Si vacancy near the SiO$_{2}$/4H-SiC(0001) and (000-1) interfaces, 0.7 Å into the 4H-SiC from interface 1, the Si face, (0001), of 4H-SiC against SiO2, at a site bonded to 3 C + 1 O
functional: HSE06
remark: one site in one model; the defect moves or rebonds away from this site; includes a wider rearrangement of the stack; this method missed its lab check
transition level above valence band of 4H-SiC (+2/+1): 1.17 eV
transition level below conduction band of 4H-SiC (+2/+1): 1.96 eV
transition level above valence band of amorphous SiO2 (+2/+1): 3.35 eV
transition level below conduction band of amorphous SiO2 (+2/+1): 4.12 eV
transition level above valence band of 4H-SiC (+1/0): 2.22 eV
transition level below conduction band of 4H-SiC (+1/0): 0.91 eV